Simulation summary

HSE06 on r²SCAN geometries predicts that an O atom (bonded to 1 In and 2 Ga at 1.80 to 2.16 Å) in amorphous oxide of In and Ga in the atomic ratio 2:1 (defect-free quenched configuration #5) (remark: such values missed their lab check; a learned potential made the glass) has a quadrupole coupling C_Q of ¹⁷O of 5.51 MHz.
harmonic transition-state theory on RPBE//rev-vdW-DF2 gives CH$_{3}$OH(a) → CH$_{2}$OH(a) + H(a) on the Ru(10$\bar{1}$5) surface with a preadsorbed oxygen density of 8.9 atoms/nm² (surface cell area 1.35 nm²) (remark: the layer rearranges into a higher form than its reference, and a lower one may exist; the search may have missed a lower arrangement of the layer) a log10 of the forward rate constant in s⁻¹ (200 °C) of 3.2, a log10 of the forward rate constant in s⁻¹ (300 °C) of 4.7, a log10 of the forward rate constant in s⁻¹ (400 °C) of 5.8 and a log10 of the backward rate constant in s⁻¹ (300 °C, per site at unit coverages) of 11.6.
r²SCAN-D4//ωB97X-D3(BJ) gives the gas-phase reaction SiH$_{2}$Cl$_{2}$ + HBr → SiH$_{2}$BrCl + HCl a reaction enthalpy at 298 K of 5.8 kJ/mol.
PBEsol ΔSCF on r²SCAN+rVV10 geometries gives an Al atom (bonded to 3 Cl, and to O of the surface) of intact adsorbed AlCl3 on bare monoclinic ZrO2(-111) (coverage 0.75 per nm²) (remark: its lab check passed, but had no case like this; its calibration, in a metal, may not carry over; at best metastable, as a reacted form is lower) a core-level Al 2p3/2 binding energy (from the vacuum level of the adsorbate-free surface, calibrated to one measured line) of 79.51 eV.
r2SCAN gives Ga on Mo's site in amorphous MoN (mean over sites) (remark: a learned potential made the glass) a Bader charge of Ga of 1.07 e, a Bader volume of Ga of 10.6 Å³, a magnetic moment of Ga of 0 μB and a distance from Ga to its nearest atom of 1.96 Å.
r²SCAN molecular dynamics predicts that one impact of a neutral 35 eV Ar atom on rearranged amorphous SiO$_{2}$ with F (incident along the normal, aimed at a point 0.1 Å from the highest atom, which is F, on a line that passes 0.10 Å from F 0.8 Å above the top and 1.02 Å from Si 0.4 Å below the top, slab at 0 K) (remark: the slab is thin for this impact; one trajectory, not a mean; a learned potential made the glass) has a greatest depth of the Ar (below the host's highest atom, negative above it) of 3.77 Å.
HSE06 gives phosphorus at an interstitial site in orthorhombic yttrium trifluoride (space group Pnma) (remark: a lower state may be missing; this method missed its lab check on levels) a zero phonon line (hole capture at charge 0) of 5.64 eV, a relaxation energy (hole capture at charge 0) of 2.19 eV, a mean phonon energy (hole capture at charge 0) of 38 meV, a lower bound on the Huang Rhys factor (hole capture at charge 0) of 57.6, a classical barrier to nonradiative capture (hole capture at charge 0) of 1.35 eV and an emission peak if radiative (hole capture at charge 0) of 3.44 eV.
binary-encounter-Bethe (BEB) theory on G0W0 levels//ωB97X-D3(BJ) gives gaseous AlCl(NEtMe) (name: chloro(ethylmethylamido)aluminium) (remark: not checked against measurements) a total electron-impact ionization cross section at 10 eV of 0.460 Å², a total electron-impact ionization cross section at 12 eV of 1.12 Å², a total electron-impact ionization cross section at 15 eV of 3.22 Å², a total electron-impact ionization cross section at 20 eV of 7.41 Å², a total electron-impact ionization cross section at 30 eV of 13.1 Å² and a total electron-impact ionization cross section at 50 eV of 17.4 Å².